Calculated properties

crystal & case & functional & Al-N bond distance (bond that forms during the reaction) [Å] & Al-N MBO (bond formed on reaction) \\
\hline
reactant complex of the gas-phase ligand exchange Ru(Me-amd)2(CO)2 + AlCl3 → Ru(Me-amd)Cl(CO)2 + Al(Me-amd)Cl2 & singlet; Me-amd: N,N'-dimethylacetamidinate & ωB97X-D3(BJ) & 1.94 & 0.66 \\